Calculated properties

hexagonal YRbTe2 (space group P63/mmc, #194) by r²SCAN -> density 4.74 g/cm³, energy above competing phases -127 meV/atom, cohesive energy 4.01 eV/atom
orthorhombic Sn4Rh3 (space group Pnma, #62) by r²SCAN -> density 9.56 g/cm³, energy above competing phases 75 meV/atom, cohesive energy 4.58 eV/atom, states at Fermi level 0.19 per eV per atom
orthorhombic Ag3Sb (space group Pmmn, #59) by r²SCAN -> density 9.50 g/cm³, energy above competing phases 44 meV/atom, cohesive energy 2.74 eV/atom, states at Fermi level 0.20 per eV per atom; vs observed: Ag3Sb (orthorhombic): density 9.8 g/cm³
tetragonal Nd2CaTe4 (space group I-42d, #122) by r2SCAN+rVV10 -> density 6.44 g/cm³, energy above competing phases 33 meV/atom
tetragonal TaNiSr2O6 (space group I4/m, #87) by r²SCAN -> density 7.07 g/cm³, energy above competing phases 28 meV/atom, cohesive energy 6.07 eV/atom, states at Fermi level 0.09 per eV per atom
orthorhombic SrO2 (space group Immm, #71) by r²SCAN -> density 4.36 g/cm³, energy above competing phases 23 meV/atom, cohesive energy 4.57 eV/atom; vs observed: SrO2 (tetragonal, I4/mmm): density 4.78 g/cm³ (298 K)
HfAu2Zn (space group Fm-3m) by r²SCAN -> density 15.16 g/cm³, energy above competing phases 10 meV/atom, cohesive energy 4.13 eV/atom, states at Fermi level 0.38 per eV per atom
orthorhombic MnHf24Si15 (space group Imm2, #44) by GGA-PBEsol -> density 11.23 g/cm³, energy above competing phases 35 meV/atom, states at Fermi level 0.68 per eV per atom